First-principles data

With PBEsol, we obtain for Ti<sub>2</sub>Al<sub>3</sub>Ag<sub>3</sub> in Pm (remark: doubtful: the cell and its end members may not have kept one structure) an energy of mixing from TiAg3 and TiAl3 in the P63/mmc structure of -86.31 meV/atom.